Within SCAN, Sc2CuSi2 (P4/mbm) (on the lattice of Sc2AgSi2) is found to have a near-Fermi-level density of states (DOS, window half-width ≈ 0.2 eV) of 0.472 states/eV per atom.
Within v2-sregTM, alpha-SnO (P4/nmm) (-2% uniaxial strain along [110]) is found to have a near-Fermi-level density of states (DOS, window half-width ≈ 0.2 eV) of 0.051 states/eV per atom.
FeCd2Ag (No. 123) (+3% biaxial strain parallel to (001), zero out-of-plane strain) was studied in HSE12s, where its near-Fermi-level density of states (DOS, window half-width ≈ 0.2 eV) equals 0.302 states/eV per atom, its DOS spin polarization near EF equals -26.41 % and its largest atomic spin magnetic moment equals 3.679 μ_B.
Within r2SCAN+SOC, In2PdNi (No. 123) (+2.25% [001]/[100] shear strain) is found to have a near-Fermi-level density of states (DOS, window half-width ≈ 0.2 eV) of 0.380 states/eV per atom, a Fermi velocity averaged over the Fermi surface of 8.267 10⁵ m/s, an E(ε) − E(0) of 1.520 meV per atom and a shear stress component of 1.357 GPa.
Within HSEsol, Ta2AuMg (No. 123) is found to have a near-Fermi-level density of states (DOS, window half-width ≈ 0.2 eV) of 0.521 states/eV per atom, a Fermi velocity averaged over the Fermi surface of 6.185 10⁵ m/s, a Hill-averaged shear modulus GH of 59.46 GPa, a Hill-averaged Young's modulus of 157.0 GPa, an elastic stiffness coefficient c11 of 276.6 GPa and an elastic stiffness coefficient c12 of 72.30 GPa.
RbMoTeO6 (No. 149) (+1% axial strain in the [0001] direction) was studied in PBEsol, where its near-Fermi-level density of states (DOS, window half-width ≈ 0.2 eV) equals 0.194 states/eV per atom, its E(ε) − E(0) equals 0.169 meV per atom and its uniaxial normal stress (compression negative) equals 0.299 GPa.
AlNiP (No. 187) (using the MgNiP cell parameters) was studied in PBEsol, where its near-Fermi-level density of states (DOS, window half-width ≈ 0.2 eV) equals 0.439 states/eV per atom, its Fermi velocity averaged over the Fermi surface equals 7.239 10⁵ m/s and its largest atomic spin magnetic moment equals 0.000 μ_B.
Within optB86b-vdW, nickel phosphorus triselenide (No. 12) (remark: not the ground state) is found to have a near-Fermi-level density of states (DOS, window half-width ≈ 0.2 eV) of 0.637 states/eV per atom, a DOS spin polarization near EF of 3.37 % and a largest atomic spin magnetic moment of 0.892 μ_B.